DFT results

1. Fr2PdP2 [Cmcm]: r2SCAN+rVV10 electron mass (along a) 0.57 m_e, electron mass (along c) 0.72 m_e, electron mass (along b) 0.83 m_e
2. In3SbSe6 [P21/m]: r2SCAN+rVV10 electron effective mass 0.62 m_e
3. Li6AgU2N6 [P-31m]: hybrid DFT (HSE06) sizes of the largest moments within atomic spheres (U) 0.91 μB
4. YPt2GaGe [P4/nmm]: DFT (r2SCAN) interband ε2 (0.5 eV) 55, interband ε2 (0.75 eV) 53, interband ε2 (1 eV) 43, interband ε2 (1.25 eV) 32, interband ε2 (1.5 eV) 24, interband ε2 (2 eV) 17
5. RhIrTe4 [P2/m]: r2SCAN+rVV10 electrons per atom (filled shells, Rh 4d) 8.4, band centre from the Fermi level (filled shells, Rh 4d) -2.56 eV, electrons per atom (filled shells, Ir 5d) 8.1, band centre from the Fermi level (filled shells, Ir 5d) -2.78 eV, electrons per atom (filled shells, Te 5s) 1.8, band centre from the Fermi level (filled shells, Te 5s) -11.54 eV
6. KVO2(SeO4)·H2O [P21/c]: DFT (r2SCAN) electron density of states mass 4.7 m_e, effective density of conduction states at 300 K 2.5e+20 per cm³, distance to the next conduction band 0.00 eV, hole mass 15 m_e, hole density of states mass 14 m_e, effective density of valence states at 300 K 1.3e+21 per cm³
7. BaPdCuAl [R3m]: DFT (r2SCAN) bulk modulus 57 GPa
8. Al3Ge [Pm-3m]: DFT (r2SCAN) interband ε2 (3 eV) 6.8, interband ε2 (5 eV) 1.5